Sc4RhGa3 (space group P4/mmm), (110) surface, 4.7 Å film; DFT-PBEsol; γ_surf 1.43 J m⁻²